Calculations on the (010) surface of RbKSe5 in Cm (8.4 Å film) with LDA yield an ionisation energy of 4.36 eV.

Calculations on the (11-20) surface of LaPbSbO6 in P312 (8.2 Å film) with r2SCAN+rVV10 yield an ionisation energy of 7.08 eV.

With LDA, we obtain for the (110) surface plane of Sn2OFBr in Cmme (slab thickness = 5.1 Å) an ionisation energy of 5.43 eV.

With N12, we obtain for the (11-20) surface of YAlCO in R-3m (6.9 Å film) an ionisation energy of 3.16 eV.